(11-20) hexagonal ZrCoSi surface (P-62m), NSP calculation
functional: GGA-PBEsol
surface energy γ: 2.52 J/m^2

trigonal Fe2VAl (P-3m1)
functional: HSE06 hybrid DFT
theoretical energy gap: 0.44 eV